First-principles data

PBEsol run on BaSrSn [F-43m] finished: bulk elastic modulus = 24 GPa
MACE-MPA-0 (machine-learned potential) run on Lu2Sc3In2N7 [R3m] finished: min. optical phonon freq. at Γ (imag. as negative) = 54.82 cm-1
r2SCAN run on PtNiGeSi [Pmm2], at 5 GPa finished: min. optical phonon freq. at Γ (imag. as negative) = 131.8 cm-1
PBEsol run on CaRhMnSi2 [I-4m2] finished: magnetic moment = 0.5 μB/atom